First-principles data

r2SCAN gives a free-standing 0.48 nm thick (111) film of Au [Fm-3m] (2 atomic layers) (remark: this method missed its lab check on elements' work functions) a work function of 5.45 eV.
transition-state theory on PBEsol with r2SCAN+rVV10's prefactor gives a single Zn atom adsorbed on the bare (-111) surface of monoclinic ZrO2 (remark: the same calculation in r2SCAN+rVV10 missed its lab check on barriers) a Γ_hop per path in the easiest direction at 25 °C of 5e+09 s⁻¹, a Γ_hop per path in the easiest direction at 100 °C of 2.6e+10 s⁻¹, a Γ_hop per path in the easiest direction at 250 °C of 1.7e+11 s⁻¹ and a Γ_hop per path in the easiest direction at 400 °C of 4.9e+11 s⁻¹.